DFT results

When a surface F atom (bonded to 2 Hf; 0.3 Å below the adsorbate-free surface's top heavy atom; one of 3 alike) beside intact adsorbed SiMe3(NMe2) on surface-fluorinated (-111)-oriented monoclinic HfO2 (fluorine areal density 18.3 nm⁻²) (adsorbed at a surface density of 0.76 × 10¹⁴ per cm²) is calculated with r²SCAN+rVV10 (remark: the surface is metastable, as it has a lower form; a bond of the surface opens), the distance from F to its nearest bonded Hf neighbour is 2.06 Å and the maximum bond distance r_max(F–Hf) is 2.21 Å.